Computed values

[PBEsol on r2SCAN geometries] hexagonal AlTi2C [P6_3/mmc, no. 194], Fe(Ti) defect: atomic magnetic moment of iron = 1.06 Bohr magnetons
[rev-vdW-DF2] adsorbed I atom on PtSi(011) (setting b < a < c) with Si termination and a precoverage of 3.8 CH3 per nm², surface cell area 1.58 nm²: minimum adsorbate–surface I–Si distance = 2.52 Å
[HSE] alpha-quartz SiO2 [P3_221, no. 154], (S(O) + Zr(Si)) complex, charge -1, spin 1/2, about C1 symmetry, nucleus: O with 1 Si at 1.58 Å and 1 Zr at 1.99 Å, 1.99 Å from the atom with the most spin: smallest-magnitude principal value of the ¹⁷O hyperfine tensor = -4.60 MHz, intermediate-magnitude principal value of the ¹⁷O hyperfine tensor = 5.69 MHz, ¹⁷O A-tensor eigenvalue of largest magnitude = 6.15 MHz, core-polarisation term of the isotropic ¹⁷O HFCC = 1.49 MHz
[HSE06 (relaxed in HSE06)] F_O defect in melt-quenched amorphous InGaZnO4 (quench rate: 3 K/ps), O site, defect-free cell: d(O–Ga) = 1.85 Å, d(O–Zn) = 1.96 Å, d(O–In) = 2.16, 2.38 Å (remark: a learned potential made the glass; not checked against measurements; one site in one model): Fermi level, counted upwards from the conduction band minimum, at which the ion takes two electrons and parts into a neutral O vacancy and a distant ion (charge +1) = 0.24 eV